Calculated properties

When WSSe (S-W-Se upward) sliding atop WSSe (Se-W-S upward) from AbA BcB to AbA CaC stacking (compressive normal stress of 1 GPa across the layers, letters run bottom to top, capital letters denote anions) is calculated with rev-vdW-DF2 (remark: not checked against measurements; sensitive to the choice of valence shells), the shear domain-wall energy per unit length in the FK model is 1.171 eV/nm, the tensile domain wall energy (Frenkel-Kontorova model) is 1.843 eV/nm and the tensile soliton width (Frenkel-Kontorova model) is 5.41 nm.